Calculated properties

We ran r2SCAN+U+rVV10 on MnCaCs2Cl6 [Fm-3m] and found that its m*$_{DOS}$ (electrons) is 6.8 m0, its effective density of states for electrons at T = 300 K is 4.4e+20 cm⁻³, its CB1–CB2 separation within the CBM spin channel is 0.00 eV, its m$_{h}$* is 12 m0, its m*$_{DOS}$,h is 17 m0 and its N$_{v}$ at 300 K is 1.7e+21 cm⁻³.

When LaTaN$_{3}$ [Cm] is calculated with r2SCAN, the m*$_{DOS}$ (electrons) is 0.88 m0, the effective density of states for electrons at T = 300 K is 2.1e+19 cm⁻³, the energy separation between the two lowest conduction bands is 1.07 eV, the m$_{h}$* is 2.5 m0, the m*$_{DOS}$,h is 4.4 m0 and the N$_{v}$ at 300 K is 2.3e+20 cm⁻³.

When CaTi2O4-type MgCr$_{2}$O$_{4}$ is calculated with r2SCAN+U, the m*$_{DOS}$ (electrons) is 6.8 m0, the effective density of states for electrons at T = 300 K is 4.5e+20 cm⁻³, the CB1–CB2 separation within the CBM spin channel is 0.00 eV, the m$_{h}$* is 5.9 m0, the m*$_{DOS}$,h is 11 m0 and the N$_{v}$ at 300 K is 8.9e+20 cm⁻³.

When SrCaMgBi2 [Cmc21] is calculated with r2SCAN+rVV10, the m*$_{DOS}$ (electrons) is 0.42 m0, the effective density of states for electrons at T = 300 K is 6.7e+18 cm⁻³, the energy separation between the two lowest conduction bands is 1.06 eV, the m$_{h}$* is 0.21 m0, the m*$_{DOS}$,h is 0.30 m0 and the N$_{v}$ at 300 K is 4.2e+18 cm⁻³.